Computed values

## MoCo2CuAl4 in R-3m
DFT-PBEsol results
R at 589 nm: 47.54 %
n(589 nm): 2.822
589 nm extinction coefficient: 2.628
n(193 nm): 1.937
193 nm extinction coefficient: 2.579

## CoCu5In4 in P3m1, No. 156, on the lattice of CoAg4Cu5
DFT-PBEsol results
R at 589 nm: 78.30 %
n(589 nm): 1.770
589 nm extinction coefficient: 4.994
n(193 nm): 0.707
193 nm extinction coefficient: 2.089